Simulation summary

Compound; Space group; System; Theory; Remark; Substitution energy [eV]
TaPt9Cu2; P4/mmm; Mo substituting for Ta, 1 in 4; DFT-PBEsol; -; 1.87
SrSnO3; Imma; Ge substituting for Sn, 1 in 6; DFT-PBEsol; -; 0.21
CdSnPSb; P1; Bi_Sn, 1 in 10; DFT-HSE06; doubtful: the cell isn't fully relaxed; 1.22
KLi2SbSe4; I-42m; Bi_Se, 1 in 16; PET-OMat-S (machine-learned potential); -; 1.18
SnSi4C2Ge3; Cm; Bi_Si (next to 2 C), 1 in 12; DFT-r2SCAN; -; 1.19
Bi4STe5; P1; Sb_Te (site 5 of 5), 1 in 15; r2SCAN+D3(BJ); -; 1.09
Cu2GeS2Se; Imm2; Mg substituting for Cu, 1 in 10; vdW-DF2; doubtful: it includes the strain energy of another functional's geometry; -2.10
Ag2Al; P2/m; Mg_Ag (next to 10 Ag and 2 Al), 1 in 16; r2SCAN+SOC; doubtful: it includes the strain energy of another functional's geometry; -0.32
RbFe2Te3; C2221; Mn_Fe, 1 in 8; DFT-r2SCAN; doubtful: the cells may differ in a second way, such as a distortion that only some of them made, so their differences needn't come from the stated change; -1.17
gallium arsenide; P42/mnm; Bi_As, 1 in 16; MACE-MPA-0 (machine-learned potential); -; 1.08
δ′-niobium nitride; -; Rh_Nb, 1 in 18; DFT-PBEsol; -; 3.83
dititanium carbide; I41/amd; Sn_Ti, 1 in 16; DFT-PBEsol; -; 2.36
ZrMoS4; P-3m1; N_S (site 4 of 4), 1 in 32; rVV10; -; 2.11
ditantalum silicide; I4/mcm; Lu_Ta, 1 in 16; DFT-r2SCAN; -; 0.62
Ca3PtZn3; P-1; Ag_Pt, 1 in 4; rev-vdW-DF2; doubtful: it includes the strain energy of another functional's geometry; 1.47
La5Rh2Ge; Fmmm; Ga_Ge, 1 in 4; DFT-r2SCAN; -; 0.76
CdHg2Te3; Pm; Bi_Cd (site 1 of 2), 1 in 4; DFT-r2SCAN; doubtful; 1.86
AuAg2; P-62m; Pd_Au (site 1 of 2), 1 in 9; DFT-PBEsol; -; -0.08
W3Ru; Pm-3n; Nb_W, 1 in 24; DFT-HSE06; -; -0.59
YCd2BiO6; R3; Ti_Bi, 1 in 4; DFT-r2SCAN; -; -5.01
Ti4Nb4Si5Ge3; Pm; Sb substituting for Si (site 3 of 5), 1 in 10; DFT-PBEsol; -; 1.23
KSrRhH6; F-43m; Ir_Rh, 1 in 8; DFT-r2SCAN; -; -0.60
HfCrFeAl; F-43m; Os_Fe, 1 in 8; SevenNet-0+D3(BJ) (machine-learned potential); -; -0.65
Zr7C3N4; Cm; B_C (site 2 of 3), 1 in 9; PET-OMat-S (machine-learned potential); -; 0.95